{"formula": "Si0.5Ge0.5 contacted by an amorphous Ti0.50(Si,Ge)0.50 film incorporating antimony on silicon site 3 (adjacent to 3 Ti, 1 Ge and 2 Si, sample 17)", "xc": "HSE06 with spin–orbit coupling", "segregation energy from the bulk [eV]": -1.36, "shift of the electron barrier [eV]": 0.03}